Formula & Case & Functional & Remark & Result \\
\hline
slab model of the monoclinic ZrO$_{2}$ (111) surface (P21/c, free-standing, 5 cation layers) & 1×2 in-plane supercell, unpassivated & r2SCAN+rVV10 & not checked against measurements & surface energy (mean of both faces) 1.56 J/m2; energy relative to the bulk monoclinic (P21/c) phase 482.2 meV per cation; magnitude of the difference between its faces' vacuum levels 0.00 eV \\
freestanding (111)-oriented film of cubic HfO$_{2}$ (P$\bar{4}$3m, 3 cation layers thick) & bare surfaces, constrained to its original symmetry & r2SCAN+rVV10 & not checked against measurements; keeps its phase only while its symmetry is held & surface energy (mean of both faces) 1.48 J/m2; energy relative to the bulk monoclinic (P21/c) phase 834.7 meV per cation; energy above the lowest structure found for this film 4 meV per cation; magnitude of the difference between its faces' vacuum levels 0.03 eV \\
t-Hf$_{0.5}$Zr$_{0.5}$O$_{2}$ (101) slab in vacuum (P42/nmc, 5 cation layers) & indexed on a 3.6 × 3.6 × 5.2 Å cell, Hf and Zr in alternate planes, with 1 × (3 O replaced by 2 N) on each face per 45 Å² cell & r2SCAN on r2SCAN+rVV10 geometries & not checked against measurements; it may have no barrier to the lower form; only metastable & surface energy (mean of both faces, relative to the crystal and free NH3 and H2O at 0 K) 3.09 J/m2; energy relative to the bulk monoclinic (P21/c) phase and free NH3 and H2O at 0 K 984.2 meV per cation; energy change from the bare film (per 3 O replaced by 2 N, taking up NH3 and giving off H2O, negative if favorable) 5.110 eV; magnitude of the difference between its faces' vacuum levels 0.35 eV \\
a free-standing (001) film of 6 cation layers cut from anatase (I41/amd) TiO2 & 2×2 cell, with 3 HF taken up on each face per 57 Å² cell & r2SCAN on r2SCAN+rVV10 geometries & not checked against measurements & surface energy (mean of both faces, relative to the crystal and free HF at 0 K) -0.32 J/m2; energy change from the bare film (per HF taken up, negative if favorable) -1.771 eV \\